DFT results

When an O atom (bonded to 1 In and 2 Ga at 1.81 to 2.10 Å) in a-InGaZnO₄ at a low density of 5.24 g/cm³ (non-defective cell, melt-quench realization 7) is calculated with r2SCAN with semicore states (remark: such values missed their lab check; a learned potential made the glass), the electric quadrupole coupling constant C_Q of the O-17 nucleus is 4.54 MHz. We ran r²SCAN on an O atom (bonded to 1 In and 2 Ga; 3.57 Å from the defect) at an O vacancy (charge 0; the missing O was bonded to 1 In and 2 Ga; nearest metals In at 1.6 Å, Ga at 1.7 Å, Ga at 2.9 Å, In at 3.1 Å and Zn at 3.4 Å) in amorphous 1:2:1 indium-gallium-zinc oxide (remark: such values missed their lab check; a learned potential made the glass; includes a lasting rearrangement of the glass) and found that its electric quadrupole coupling constant C_Q of the O-17 nucleus is 3.52 MHz and its asymmetry ηQ of the quadrupole coupling tensor is 0.36.